Computed values

| crystal | space group | system | method | remark | result |
|---|---|---|---|---|---|
| SiHCl3 adsorbed on bare InP(110) | - | coverage 0.68 per nm², intact | r2SCAN+rVV10 | at best metastable, as a reacted form is lower in r2SCAN+rVV10 | E_def,surf 0.51 eV; adsorbate distortion energy 3.04 eV; interaction term of the adsorption energy, with adsorbate and surface in their deformed geometries -4.12 eV; non-local dispersion part of the adsorption energy -0.40 eV; change in zero-point vibrational energy on adsorption 0.02 eV; ω_max of the adsorbate (harmonic) 2059 1/cm |
| Br-terminated Si(111) with one Br per top-layer Si atom | - | etch step F(g) → F (on the site's own Si), with none of the surface's bonds parted (the first reaction of F• near the Si-Si back bond of (*Si)3SiBr), 1.15 nm^2 surface supercell | RPBE//r2SCAN+rVV10 | r2SCAN+rVV10 missed its lab check on barriers; a barrierless path may exist; another bond may react more easily; its electronic state is in doubt; semilocal DFT tends to lower or remove radicals' barriers; the etchant has already bound at the start; the saddle may be that of another motion | transition-state energy relative to the initial state of the path 0.19 eV; saddle-point energy relative to the separated reactants -1.95 eV |
| gas-phase oxidative addition Rh(EtCp) + CH4 → RhH(EtCp)(CH3) | - | - | ωB97X-D3(BJ) | - | Hirshfeld charge on Rh in the product 0.31 e |
| LaF3 (0001) | - | ligand transfer F* + AlCl(CH3)2 → CH3* + AlFCl(CH3), which hands CH3 to a top La atom (originally bonded to 9 F; already with 1 CH3 in place of as many F), 1.33 nm^2 surface supercell | rev-vdW-DF2//r2SCAN+rVV10 | r2SCAN+rVV10 missed its lab check on barriers; a higher saddle may lie on the way; a lower path may exist; the ligand ends on another atom | Ea,overall (largest rise from any state to a later one, incl. desorption) 2.53 eV |
| amorphous InZnO_x (In/Zn = 2/1) | - | O atom (bonded to 2 In and 2 Zn; 2.75 Å from the defect) at an O vacancy holding two H (charge +2; as one H on metal and a hydroxyl; the missing O was bonded to 3 In and 1 Zn; nearest metals In at 2.1 Å, In at 2.1 Å, In at 2.6 Å, Zn at 2.9 Å and In at 3.2 Å) | HSE06 on r2SCAN geometries | such values missed their lab check; a learned potential made the glass | ¹⁷O NMR quadrupolar coupling parameter C_Q -2.32 MHz |
| clean AlN(10-10) | - | N atom (in C2H6N; bonded to H and 2 C, and to Al of the surface) of reacted Sn(NMe2)4 (split into C4H12N2Sn (on Al and N), C2H6N (on Al and N) and C2H6N (on Al)), θ = 0.59 nm⁻² | PBEsol ΔSCF on r2SCAN+rVV10 geometries | its lab check passed, but had no case like this; other products may be lower | BE(N 1s) relative to E_vac of the surface prior to adsorption (single-line experimental calibration) 405.36 eV; ΔEB(N 1s) relative to the substrate line 4.00 eV |
| pristine monoclinic ZrO2(001) | - | etch step (*Cl)3(*O)(*OH)ZrCl → the surface without it + ZrCl4(g) (ZrCl4 leaving; once the site has reacted with 4 HCl), supercell cross-section 1.07 nm² | HSE06-D3(BJ)//r2SCAN+rVV10 | not checked against measurements; the products lie above the transition state; the saddle covers only part of the step; the surface is metastable, as it has a lower form | E_act 2.04 eV; effective activation energy Ea,eff (largest rise from any state to any subsequent state, desorption included) 3.03 eV |
| hexagonal La2O3 | P-3m1 | B on La's site | DFT (r2SCAN) | the spin is unsure; this charge state isn't settled | local magnetic moment on the B atom in charge state +3, within its PAW sphere 0.00 Bohr magnetons; local magnetic moment on the B atom in charge state -1, within its PAW sphere 0.00 Bohr magnetons |